First-principles data

Calculations on Lu2TaNbO8 in I-4 with DFT (LDA) (remark: doubtful: it includes the strain energy of another functional's geometry) yield an energy of mixing from LuNbO4 and LuTaO4 in the I41/a structure of 0.141 meV/atom.